DFT results

We ran DFT (r2SCAN) on the (100) surface plane of ZnBa₃O (space group I4/mcm, no. 140) (remark: on (100), N next to Ba, H to Ba and O, at a higher saddle than the lowest, with the bond at 1.30 Å) and found that its energy of the NH₃ dissociation transition state with the r2SCAN functional is -0.17 eV.